Q: What does DD-PBE0 on HSE06 geometries give for F on O's site next to interstitial H in monoclinic HfO2 (P21/c) (charge +1, spin 1/2, on the O site with 3 Hf at a mean 2.08 Å, about C1 symmetry, nucleus: Hf with 7 O at 2.05 to 2.24 Å, 3.34 Å from the atom with the most spin) (remark: hardly checked against measurements for such a metal; this charge is never the stable one; the orbital term is left out, and may be large; the isotropic part lacks core polarization)?
A: The isotropic ¹⁷⁷Hf hyperfine coupling a is 18.9 MHz and the axial ¹⁷⁷Hf hyperfine coupling b (A∥ = a + 2b) is -0.88 MHz.